{"formula": "(010)-oriented Ta₂NbP surface", "sg": "Cmcm", "case": "9.6-Å-thick slab", "xc": "r2SCAN", "mean distance to the nearest neighbour [Å]": 2.544, "distance between the film's outermost nuclei [Å]": 8.153, "shortest distance between two atoms [Å]": 2.478}